{"formula": "TaWS2Se2", "sg": "P-6m2, #187", "case": "indium-on-tantalum substitution, site fraction 1/4", "xc": "PBE+D3(BJ)", "average DOS within approximately ±0.4 eV of the Fermi level [states/eV per atom]": 0.276}
{"formula": "TaPtAl2", "sg": "I4/mmm, #139", "xc": "WC", "average DOS within approximately ±0.4 eV of the Fermi level [states/eV per atom]": 0.714}
{"formula": "PdNiSi2", "sg": "Pmc2_1, #26", "xc": "r2SCAN meta-GGA", "average DOS within approximately ±0.4 eV of the Fermi level [states/eV per atom]": 0.262}
{"formula": "NbWSe2Te2", "sg": "P-6m2, #187", "case": "antimony-on-tellurium substitution, 12.5% Sb doping", "xc": "PBE+rVV10L", "average DOS within approximately ±0.4 eV of the Fermi level [states/eV per atom]": 0.429}
{"formula": "rutile IrO2", "case": "nitrogen-on-oxygen substitution, site fraction 1/16", "xc": "GGA-PBE", "average DOS within approximately ±0.4 eV of the Fermi level [states/eV per atom]": 0.464}
{"formula": "InGaSb2", "sg": "Cm, #8", "case": "selenium-on-antimony substitution (next to 1 Ga and 3 In), +2% biaxial strain in the (11-20) plane (cubic {110}), 1 in 18 substituted", "xc": "PBE+D4", "average DOS within approximately ±0.4 eV of the Fermi level [states/eV per atom]": 0.113}
{"formula": "Al2Cu", "sg": "P-3m1, #164", "case": "neutral carbon interstitial, 27-atom supercell", "xc": "LAK", "average DOS within approximately ±0.4 eV of the Fermi level [states/eV per atom]": 0.273}
{"formula": "HfZr3Ti2N6", "sg": "P-3m1, #164", "xc": "RPBE", "average DOS within approximately ±0.4 eV of the Fermi level [states/eV per atom]": 0.342}
{"formula": "Co4NiSi10", "sg": "C2/m, #12", "case": "neutral silicon vacancy defect (site 3 of 5), 45-atom supercell", "xc": "r2SCAN meta-GGA", "average DOS within approximately ±0.4 eV of the Fermi level [states/eV per atom]": 0.295}
{"formula": "zinc-blende GaBi", "sg": "F-43m", "case": "Se substituting for Bi, 12.5% Se", "xc": "GGA-PBE", "average DOS within approximately ±0.4 eV of the Fermi level [states/eV per atom]": 0.204}
{"formula": "HfZr2TaS8", "case": "two-dimensional crystal", "xc": "r2SCAN meta-GGA", "remark": "doubtful", "average DOS within approximately ±0.4 eV of the Fermi level [states/eV per atom]": 0.306}
{"formula": "TiReSi", "sg": "P31m", "case": "Ag substituting for Re, 1 in 9", "xc": "AM05", "average DOS within approximately ±0.4 eV of the Fermi level [states/eV per atom]": 0.346}
{"formula": "RbCd2Hg2As3", "sg": "P-4m2, #115", "xc": "LAK", "average DOS within approximately ±0.4 eV of the Fermi level [states/eV per atom]": 0.287}
{"formula": "Ti2SiGe", "sg": "Pmma", "case": "Sb substituting for Si, 12.5% Sb", "xc": "r2SCAN meta-GGA", "average DOS within approximately ±0.4 eV of the Fermi level [states/eV per atom]": 0.531}
{"formula": "Fe2B", "sg": "I4/mcm, #140", "case": "carbon-on-boron substitution, 12.5% C doping", "xc": "GGA-PBEsol", "average DOS within approximately ±0.4 eV of the Fermi level [states/eV per atom]": 0.873, "spin polarization near the Fermi level [%]": -8.50, "net spin magnetic moment per cell [μB]": 26.05, "maximum site-projected spin moment [μB]": 1.665}
{"formula": "CoNiCu2", "sg": "P4mm, #99", "case": "at a (001) biaxial strain of -3.6%", "xc": "r2SCAN meta-GGA", "average DOS within approximately ±0.4 eV of the Fermi level [states/eV per atom]": 0.644, "spin polarization near the Fermi level [%]": -55.66, "maximum site-projected spin moment [μB]": 1.851}